| compound | system | theory | remark | computed median HOMO–LUMO gap at the Γ point, tail states included [eV] |
|---|---|---|---|---|
| amorphous-phase In2O3 | 5 cells, 105 atoms per cell | r2SCAN+rVV10 | a learned potential made the glass | 1.13 |